compound & symmetry & case & method & result & observed \\
\hline
tetragonal CdGaRh$_{2}$ & No. 123 & (110)-oriented surface & r²SCAN & work function Φ 4.61 eV & - \\
Cd3ZnSe4 & I-42m & (103) surface & r2SCAN+rVV10 & surface energy per unit area 0.66 J m⁻² & - \\
triclinic Ge$_{4}$S$_{3}$Se & No. 2 & Bi$_{Ge}$ center & r2SCAN+rVV10, against HSE06's band edges & donor depth below E$_{c}$ 0.40 eV; E$_{A}$ − E$_{V}$ 1.23 eV; depth of the defect's deepest level from the nearer band edge 0.40 eV & - \\
cubic calcium orthostannate & No. 227 & - & HSE06 & theoretical energy band gap 3.84 eV & Ca2SnO4 (Pbam): band gap = 5.05 eV \\
orthorhombic O$_{20}$Sn$_{3}$Ti$_{7}$ & No. 65 & F$_{O}$ center & the study of a defect in HSE06 (with r2SCAN's lattice and size correction) & E$_{C}$ − E$_{D}$ (HSE06) 0.27 eV; HSE06 ionization energy of the deepest defect level, measured from the nearer band edge 0.27 eV & - \\
cubic FePd$_{6}$Sc & No. 225 & - & r²SCAN & modulus of rigidity 64 GPa; Young's modulus of elasticity 171 GPa & - \\
ZnSn3Nb2O9 & Cm & - & r²SCAN & magnetic moment 0.00 μ_B/atom & - \\
monoclinic In$_{3}$Se$_{2}$Te$_{2}$ & No. 12 & (40$\bar{1}$)-oriented surface & r2SCAN+rVV10 & surface energy per unit area 0.36 J m⁻² & - \\